With r²SCAN+rVV10, we obtain for K2PuHfTe4 (P2/m, no. 10) a magnetisation of 0.26 T and a spin polarisation at Fermi level of 92 %. With r²SCAN, we obtain for Sc2NiCu (P4/mmm, no. 123) a shear modulus of 43.2 GPa, a Young's modulus of 114 GPa, a Poisson ratio of 0.32, a density of 5.42 g/cm³, a hydrostatic bulk modulus of 105 GPa and a universal anisotropy index of 0.03. With HSE, we obtain for K3NaTc2O8 (C2/m, no. 12) a calculated least direct gap of 1.57 eV. Calculations on Cd4SeF6 (R-3m) with r²SCAN shifted to the HSE06 gap yield a calculated onset above band gap of 0.02 eV, an onset of direct absorption at 10 per μm of 3.27 eV, a direct absorption at 589 nm of 2.2 per μm and an efficiency of an ideal solar cell 0.5 μm thick by direct absorption of 29.8 %. With r²SCAN, we obtain for UPdGa (P-62m, no. 189) a nearest neighbours (Pd–Ga) of 2.66 Å and a nearest neighbours (U–Pd) of 2.95 Å. Calculations on VWPt4 (P4/mmm) with r²SCAN yield a states at the Fermi level of 0.61 per eV per atom. Calculations on Li2CuPtO4 (P2/m) with r²SCAN+U yield a mean Bader basin volume (Li) of 3.1 Å³, a mean Bader basin volume (Cu) of 9.7 Å³, a mean Bader basin volume (Pt) of 12.1 Å³ and a mean Bader basin volume (O) of 12.2 Å³. Calculations on Zr2CoZn (Amm2, no. 38) with r²SCAN yield a nearest neighbours (Co–Zn) of 2.64 Å, a nearest neighbours (Zr–Co) of 2.73 Å and a nearest neighbours (Zr–Zn) of 2.76 Å. With r²SCAN+rVV10, we obtain for AgRe4O8F13 (C2) a mean Bader basin volume (Ag) of 18.8 Å³, a mean Bader basin volume (Re) of 9.0 Å³, a mean Bader basin volume (O) of 14.8 Å³ and a mean Bader basin volume (F) of 12.9 Å³. With r²SCAN, we obtain for Ti3MnPd2Al3 (P-62m, no. 189) a colour CIELAB (L*) of 79, a colour CIELAB (a*) of 0.00, a colour CIELAB (b*) of 4 and a colour CIELAB (C*) of 4. Calculations on Mg16Al13 (Cm, no. 8) with r²SCAN yield a shear modulus of 26.7 GPa, a Young's modulus of 68.9 GPa, a Poisson ratio of 0.29, a density of 2.17 g/cm³, a hydrostatic bulk modulus of 54.7 GPa and a universal anisotropy index of 0.42. With r²SCAN, we obtain for Mg2Ag2Zn5Al (P4/mbm, no. 127) an electrons per atom (filled shells, Ag 4d) of 9.8, a band centre from the Fermi level (filled shells, Ag 4d) of -5.92 eV, an electrons per atom (filled shells, Zn 3d) of 10, a band centre from the Fermi level (filled shells, Zn 3d) of -7.68 eV, an electrons per atom (filled shells, Al 3p) of 3.3 and a band centre from the Fermi level (filled shells, Al 3p) of -3.59 eV.